{"compound": "AlAs (F-43m) at a substitutional Mg doping level of 6.8×10²⁰ cm⁻³ (Al-site dopant fraction x = 3.12%)", "system": "periodic array of neutral dopants, at the undoped r2SCAN lattice, no spin-orbit coupling", "method": "TASK on r2SCAN geometries", "remark": "not checked against measurements", "v_doped/v_undoped (band velocity at the Fermi surface, supercell folding corrected)": 0.94, "unfolded spectral weight at the Fermi wave vector k_F [%]": 84, "Mg contribution to the band at the Fermi level [%]": 1.0, "projected weight of the undoped band on the atom to be replaced, at the Fermi surface [%]": 0.5}
{"compound": "heavily Si-doped AlN (P6₃mc) at a doping level of 6.7×10²⁰ cm⁻³ (1.39% of Al replaced)", "system": "periodic array of neutral dopants, at the undoped r2SCAN lattice, site symmetry m, no spin-orbit coupling", "method": "LAK on r2SCAN geometries", "remark": "not checked against measurements; another form is close in energy, and other methods may prefer it", "CB group velocity divided by that of the pristine host, corrected for supercell folding and taken at the level one electron per impurity atom would reach": 0.97, "Bloch character of the unfolded conduction band at the filling level for one electron per dopant atom [%]": 94, "Si contribution to the conduction band at the energy reached by filling it with one electron per dopant [%]": 2.2, "projection of the pristine host conduction band onto the atom the dopant replaces, at the Fermi energy assuming one electron per dopant [%]": 0.7}
{"compound": "indium-doped Zn2SnO4 (P4122) with In substituting on 3.12% of Zn sites (7.7×10²⁰ cm⁻³)", "system": "periodic array of neutral dopants, site beside 6 O, at the undoped r2SCAN lattice, site symmetry 2, no spin-orbit coupling", "method": "TASK on r2SCAN geometries", "remark": "not checked against measurements; another form is close in energy, and other methods may prefer it", "v_doped/v_undoped (band velocity at the Fermi surface, supercell folding corrected)": 1, "unfolded spectral weight at the Fermi wave vector k_F [%]": 98, "In contribution to the band at the Fermi level [%]": 1.8, "projected weight of the undoped band on the atom to be replaced, at the Fermi surface [%]": 0.5}
{"compound": "2H-MoS2 (P63/mmc) doped on the S site to Se/(Se + S) = 6.25% (2.3×10²¹ cm⁻³)", "system": "bulk layered crystal, periodic array of neutral dopants, at the undoped r2SCAN+rVV10 lattice, no spin-orbit coupling", "method": "r2SCAN on r2SCAN+rVV10 geometries", "remark": "not checked against measurements", "CB group velocity divided by that of the pristine host, corrected for supercell folding and taken at the level one electron per impurity atom would reach": 1.04, "Bloch character of the unfolded conduction band at the filling level for one electron per dopant atom [%]": 98, "Se contribution to the conduction band at the energy reached by filling it with one electron per dopant [%]": 2.3, "projection of the pristine host conduction band onto the atom the dopant replaces, at the Fermi energy assuming one electron per dopant [%]": 1.8}
{"compound": "SnO2 (P42/mnm) heavily doped with Mn to 1.1×10²¹ cm⁻³ (4.17% substitution of Sn)", "system": "periodic array of neutral dopants, at the undoped r2SCAN lattice, no spin-orbit coupling", "method": "LAK on r2SCAN geometries", "remark": "not checked against measurements", "CB group velocity divided by that of the pristine host, corrected for supercell folding and taken at the level one electron per impurity atom would reach": 0.91, "Bloch character of the unfolded conduction band at the filling level for one electron per dopant atom [%]": 90, "Mn contribution to the conduction band at the energy reached by filling it with one electron per dopant [%]": 3.7, "projection of the pristine host conduction band onto the atom the dopant replaces, at the Fermi energy assuming one electron per dopant [%]": 2.3}
{"compound": "GaAs (F-43m) at a substitutional Al doping level of 6.9×10²⁰ cm⁻³ (Ga-site dopant fraction x = 3.12%)", "system": "periodic array of neutral dopants, at the undoped r2SCAN lattice, no spin-orbit coupling", "method": "LAK on r2SCAN geometries", "remark": "not checked against measurements", "CB group velocity divided by that of the pristine host, corrected for supercell folding and taken at the level one electron per impurity atom would reach": 0.99, "Bloch character of the unfolded conduction band at the filling level for one electron per dopant atom [%]": 99, "Al contribution to the conduction band at the energy reached by filling it with one electron per dopant [%]": 0.7, "projection of the pristine host conduction band onto the atom the dopant replaces, at the Fermi energy assuming one electron per dopant [%]": 1.9}
{"compound": "gallium-doped Si3Ge (P-4m2) containing 1.9×10²⁰ cm⁻³ of substitutional Ga_Ge (1.56% of that sublattice)", "system": "ordered alloy, periodic array of neutral dopants, at the undoped r2SCAN lattice, no spin-orbit coupling", "method": "LAK on r2SCAN geometries", "remark": "not checked against measurements", "v_doped/v_undoped (band velocity at the Fermi surface, supercell folding corrected)": 0.98, "unfolded spectral weight at the Fermi wave vector k_F [%]": 81, "Ga contribution to the band at the Fermi level [%]": 3.1, "projected weight of the undoped band on the atom to be replaced, at the Fermi surface [%]": 0.5}
{"compound": "InP (F-43m) at a substitutional Pb doping level of 6.1×10²⁰ cm⁻³ (In-site dopant fraction x = 3.12%)", "system": "periodic array of neutral dopants, at the undoped r2SCAN+rVV10 lattice, no spin-orbit coupling", "method": "LAK on r2SCAN geometries", "remark": "not checked against measurements; its carriers are neither clearly free nor bound", "CB group velocity divided by that of the pristine host, corrected for supercell folding and taken at the level one electron per impurity atom would reach": 0.97, "Bloch character of the unfolded conduction band at the filling level for one electron per dopant atom [%]": 87, "Pb contribution to the conduction band at the energy reached by filling it with one electron per dopant [%]": 0.8, "projection of the pristine host conduction band onto the atom the dopant replaces, at the Fermi energy assuming one electron per dopant [%]": 1.9}
{"compound": "zinc-doped GaAlAs2 (P-4m2) with [Zn_Ga] = 1.4×10²¹ cm⁻³ (12.5% of that sublattice)", "system": "ordered alloy, periodic array of neutral dopants, at the undoped r2SCAN lattice, no spin-orbit coupling", "method": "r2SCAN", "remark": "not checked against measurements", "v_doped/v_undoped (band velocity at the Fermi surface, supercell folding corrected)": 0.99, "unfolded spectral weight at the Fermi wave vector k_F [%]": 85, "Zn contribution to the band at the Fermi level [%]": 5.0, "projected weight of the undoped band on the atom to be replaced, at the Fermi surface [%]": 1.9}
{"compound": "2H-MoS2 (P63/mmc) with Se on 2.08% of the S sites (7.7×10²⁰ cm⁻³)", "system": "bulk layered crystal, periodic array of neutral dopants, at the undoped r2SCAN+rVV10 lattice, no spin-orbit coupling", "method": "r2SCAN on r2SCAN+rVV10 geometries", "remark": "not checked against measurements", "CB group velocity divided by that of the pristine host, corrected for supercell folding and taken at the level one electron per impurity atom would reach": 1.02, "Bloch character of the unfolded conduction band at the filling level for one electron per dopant atom [%]": 99, "Se contribution to the conduction band at the energy reached by filling it with one electron per dopant [%]": 0.8, "projection of the pristine host conduction band onto the atom the dopant replaces, at the Fermi energy assuming one electron per dopant [%]": 0.6}
{"compound": "F-43m GaP with [Se_P] = 1.5×10²¹ cm⁻³ (6.25% of P sites)", "system": "periodic array of neutral dopants, at the undoped r2SCAN lattice, no spin-orbit coupling", "method": "r2SCAN", "remark": "not checked against measurements", "v_doped/v_undoped (band velocity at the Fermi surface, supercell folding corrected)": 1, "unfolded spectral weight at the Fermi wave vector k_F [%]": 91, "Se contribution to the band at the Fermi level [%]": 4.1, "projected weight of the undoped band on the atom to be replaced, at the Fermi surface [%]": 2.5}
{"compound": "cubic BN (F-43m) with C on 3.12% of the N sites (2.7×10²¹ cm⁻³)", "system": "periodic array of neutral dopants, at the undoped r2SCAN lattice, site symmetry -43m, no spin-orbit coupling", "method": "LAK on r2SCAN geometries", "remark": "not checked against measurements; another form is close in energy, and other methods may prefer it", "v_doped/v_undoped (band velocity at the Fermi surface, supercell folding corrected)": 0.93, "unfolded spectral weight at the Fermi wave vector k_F [%]": 71, "C contribution to the band at the Fermi level [%]": 14, "projected weight of the undoped band on the atom to be replaced, at the Fermi surface [%]": 2.6}
{"compound": "α-phase Ga2O3 (R-3c) where Nb occupies 1.56% of the Ga sites, dopant density 6.5 × 10²⁰ cm⁻³", "system": "periodic array of neutral dopants, at the undoped r2SCAN lattice, no spin-orbit coupling", "method": "LAK on r2SCAN geometries", "remark": "not checked against measurements; dopant states pin the Fermi level, so the carrier count is an estimate", "CB group velocity divided by that of the pristine host, corrected for supercell folding and taken at the level one electron per impurity atom would reach": 0.99, "Bloch character of the unfolded conduction band at the filling level for one electron per dopant atom [%]": 98, "Nb contribution to the conduction band at the energy reached by filling it with one electron per dopant [%]": 0.4, "projection of the pristine host conduction band onto the atom the dopant replaces, at the Fermi energy assuming one electron per dopant [%]": 0.9}
{"compound": "P63mc GaN containing 1.2×10²¹ cm⁻³ of Ti_Ga substitutional defects (2.78% of Ga sites)", "system": "periodic array of neutral dopants, at the undoped r2SCAN lattice, site symmetry m, no spin-orbit coupling", "method": "TASK on r2SCAN geometries", "remark": "not checked against measurements; another form is close in energy, and other methods may prefer it; dopant states pin the Fermi level, so the carrier count is an estimate", "CB group velocity divided by that of the pristine host, corrected for supercell folding and taken at the level one electron per impurity atom would reach": 0.95, "Bloch character of the unfolded conduction band at the filling level for one electron per dopant atom [%]": 91, "Ti contribution to the conduction band at the energy reached by filling it with one electron per dopant [%]": 5.8, "projection of the pristine host conduction band onto the atom the dopant replaces, at the Fermi energy assuming one electron per dopant [%]": 1.0}
{"compound": "GaP (F-43m) at a substitutional Se doping level of 7.7×10²⁰ cm⁻³ (P-site dopant fraction x = 3.12%)", "system": "periodic array of neutral dopants, at the undoped r2SCAN lattice, no spin-orbit coupling", "method": "LAK on r2SCAN geometries", "remark": "not checked against measurements", "v_doped/v_undoped (band velocity at the Fermi surface, supercell folding corrected)": 1, "unfolded spectral weight at the Fermi wave vector k_F [%]": 85, "Se contribution to the band at the Fermi level [%]": 3.0, "projected weight of the undoped band on the atom to be replaced, at the Fermi surface [%]": 1.2}
{"compound": "cubic SrTiO3 (Pm-3m) with F on 4.17% of the O sites (2.1×10²¹ cm⁻³)", "system": "periodic array of neutral dopants, at the undoped r2SCAN lattice, no spin-orbit coupling", "method": "TASK on r2SCAN geometries", "remark": "not checked against measurements; forms that distort the whole host were lower", "v_doped/v_undoped (band velocity at the Fermi surface, supercell folding corrected)": 0.89, "unfolded spectral weight at the Fermi wave vector k_F [%]": 96, "F contribution to the band at the Fermi level [%]": 0.1, "projected weight of the undoped band on the atom to be replaced, at the Fermi surface [%]": 0.1}